Simulation summary

PDMAT on a bare Pd(111) slab, coverage 0.95 per nm², intact
functional: rev-vdW-DF2
remark: partly dissociated, with a bond stretched by over 18%
shortest interfacial Ta-Pd bond, adsorbate Ta to substrate Pd: 2.85 Å